First-principles data

r2SCAN+rVV10 with HSE06 band edges predicts that SiH on PtO2 (remark: unreliable, as it has next to no gap) has a conduction band step from PtO$_2$ to SiH of 1.90 eV.

r2SCAN+rVV10 with HSE06 band edges gives WSSe on PdSe2 a conduction band step from PdSe$_2$ to WSSe of 0.357 eV.

r2SCAN+rVV10 with HSE06 band edges gives the 2D heterostructure TiNBr/HgI$_2$ a conduction band step from HgI$_2$ to TiNBr of -1.43 eV.

r2SCAN+rVV10 with HSE06 band edges predicts that the 2D heterostructure PtSeS/Mo$_{0.25}$W$_{0.75}$Te$_2$ has a conduction band step from Mo$_{0.25}$W$_{0.75}$Te$_2$ to PtSeS of -0.847 eV.

r2SCAN+rVV10 with HSE06 band edges gives the 2D heterostructure PdSe$_2$/MoSe$_2$ a conduction band step from MoSe$_2$ to PdSe$_2$ of 0.129 eV.

r2SCAN+rVV10 with HSE06 band edges gives HfSe2 on PtSeTe (remark: unreliable, as it has next to no gap) a conduction band step from PtSeTe to HfSe$_2$ of -0.932 eV.

r2SCAN+rVV10 with HSE06 band edges predicts that SiH on ZrSe2 has a conduction band step from ZrSe$_2$ to SiH of 2.29 eV.

r2SCAN+rVV10 with HSE06 band edges gives In2Se3-oct on HfNBr a conduction band step from HfNBr to In$_2$Se$_3$-oct of -1.35 eV.

r2SCAN+rVV10 with HSE06 band edges gives the 2D heterostructure PtSTe/HfS$_2$ (remark: unreliable, as it has next to no gap) a conduction band step from HfS$_2$ to PtSTe of 0.963 eV.

r2SCAN+rVV10 with HSE06 band edges predicts that the 2D heterostructure TiNBr/InSe has a conduction band step from InSe to TiNBr of -1.26 eV.

r2SCAN+rVV10 with HSE06 band edges gives the 2D heterostructure WS$_2$/HfS$_2$ a conduction band step from HfS$_2$ to WS$_2$ of 1.06 eV.

r2SCAN+rVV10 with HSE06 band edges predicts that PtTeS on MoS2 has a conduction band step from MoS$_2$ to PtTeS of -1.07 eV.